Computed values

| crystal | space group | system | theory | remark | ⁹¹Zr principal hyperfine coupling constant of smallest magnitude [MHz] | zirconium-91 principal hyperfine coupling (intermediate in magnitude) [MHz] | ⁹¹Zr principal hyperfine coupling constant of largest magnitude [MHz] |
|---|---|---|---|---|---|---|---|
| monoclinic zirconia | P21/c | Cl–Y defect pair (Cl_O–Y_Zr), charge -1, spin 1/2, on the O site with 3 Zr at a mean 2.09 Å, about C1 symmetry, nucleus: Zr with 7 O at 2.06 to 2.29 Å, 3.11 Å from the atom with the most spin | HSE06 hybrid DFT | hardly checked against measurements for such a metal; much of the isotropic part may be the PAW potential's error; the isotropic part is numerically unsure by about 3 MHz; the orbital term is left out, and may be large; the isotropic part lacks core polarization | 17.8 | 34.9 | 42.5 |